DFT results

With r2SCAN+rVV10, we obtain for the reaction O-H* + Ru(dmbd)(CO)3 → O-Ru(CO)3(dmbd·H)* (Ru(dmbd)(CO)3 = tricarbonyl(2,3-dimethylbutadiene)ruthenium) on hydroxylated monoclinic HfO2(-111) slab with a terminal OH density of 2.3 nm⁻² and a bridging OH density of 2.3 nm⁻² (cell footprint 1.31 nm²) (remark: this method missed its lab check on barriers; a lower path may exist) an activation barrier (from the adsorbed state) of 1.87 eV and a transition-state energy (relative to the separated reactants) of 0.73 eV.

With r2SCAN+rVV10, we obtain for the reaction Hf(NEtMe)4 → Hf(NEtMe)3* + NEtMe* (Hf(NEtMe)4 = tetrakis(ethylmethylamido)hafnium) on amorphous Al2O3 bearing 7.2 fluorine atoms per square nanometer (cell footprint 2.22 nm²) (remark: this method missed its lab check on barriers; includes a rearrangement of the surface; one patch of a glass that a learned potential made; the slab has a lower form) an activation barrier (from the adsorbed state) of 0.90 eV.

Calculations on the reaction Mo(CO)6 → Mo(CO)5* + CO on α-cristobalite SiO2(101) (Si-H coverage 4.9 nm⁻²) (cell footprint 1.63 nm²) with ωB97M-V//r2SCAN+rVV10 (remark: r2SCAN+rVV10 missed its lab check on barriers; a lower path may exist; the saddle may be that of another motion) yield an activation barrier (from the adsorbed state) of 1.44 eV and a transition-state energy (relative to the separated reactants) of 0.99 eV.

With r2SCAN+rVV10, we obtain for the reaction C6H13F3NSi* → C3H4F3* + C3H9NSi* at a full inhibitor layer of (dimethylamino)dimethyl(3,3,3-trifluoropropyl)silane (bound by SiMe2(C2H4CF3)(NMe2) → SiC6H13NF3* + CH3*; 1.3 per nm²) on pristine W(110) (cell footprint 1.48 nm²) (remark: this method missed its lab check on layers' densities and losses) an activation barrier of 0.72 eV.

Calculations on the reaction Mn(EtCp)2 → C14H17Mn* + H* (by C-H scission; Mn(EtCp)2 = bis(ethylcyclopentadienyl)manganese) on pristine Cu(111) (cell footprint 0.88 nm²) with rev-vdW-DF2//r2SCAN+rVV10 (remark: r2SCAN+rVV10 missed its lab check on barriers; crowded by its periodic images; includes a change of spin, on which the methods differ by about 1 eV) yield an activation barrier (from the adsorbed state) of 0.74 eV.

Calculations on the reaction MoO2(acac)* + H2 → (MoO2(acac)·H2)* (with its H-H bond parted) on amorphous MoO3 with 4.1 OH per nm² (a model of molybdenum's native oxide), carrying the product of O-H* + MoO2(acac)2 → O-MoO2(acac)* + Hacac (cell footprint 1.46 nm²) with rev-vdW-DF2//r2SCAN+rVV10 (remark: not checked against measurements; from a constrained structure, not a true saddle; one patch of a glass that a learned potential made; the precursor's own reaction is doubtful) yield an activation barrier (from the adsorbed state) of 1.78 eV and a transition-state energy (relative to the separated reactants) of 1.70 eV.

Calculations on the reaction [C6H6N]* + W(CO)6 → [C6H6N]W(CO)5* + CO at a full inhibitor layer of aniline (bound by aniline → C6H6N* + ½ H2; 4.5 per nm²) on clean TiN (100) facet (cell footprint 1.78 nm²) with rev-vdW-DF2//r2SCAN+rVV10 (remark: not checked against measurements; from a constrained structure, not a true saddle; its electronic state is in doubt) yield an activation barrier (from the adsorbed state) of 5.69 eV.

With optB88-vdW//r2SCAN+rVV10, we obtain for the reaction N-H* + MoCl5 → N-MoCl4* + HCl at a full inhibitor layer of phenol (bound by phenol → C6H5O* + H*; 1.7 per nm²), less one molecule per cell, on amorphous Si3N4 with 4.3 NH2 and 4.3 NH per nm² (1.16 nm² cell) (remark: not checked against measurements; its edge-sharing tetrahedra may be unusually reactive; its electronic state is in doubt; one patch of a glass that a learned potential made; the slab has a lower form) an activation barrier (from the adsorbed state) of 0.64 eV.

With optB88-vdW//r2SCAN+rVV10, we obtain for the reaction HfCp(NMe2)3 → C11H22HfN3* + H* (by C-H scission; HfCp(NMe2)3 = (cyclopentadienyl)tris(dimethylamido)hafnium) at a full inhibitor layer of (dimethylamino)trimethylsilane (bound by SiMe3(NMe2) → SiC5H14N* + ½ H2; 1.9 per nm²) on pristine Ru(0001) (cell footprint 1.57 nm²) (remark: not checked against measurements; an unconfirmed saddle; the inhibitors move aside, over an unknown barrier) an activation barrier (from the adsorbed state) of 1.25 eV.

Calculations on the reaction aniline → C6H6N* + H* (by C-H scission, on the surface's metal atoms) on bare cubic TaN(100), distorted (1.54 nm² cell) with RPBE//r2SCAN+rVV10 (remark: r2SCAN+rVV10 missed its lab check on barriers; a structure isn't fully relaxed; its electronic state is in doubt; the ideal slab's distortion is peculiar to this cell) yield an activation barrier (from the adsorbed state) of 1.10 eV and a transition-state energy (relative to the separated reactants) of 0.84 eV.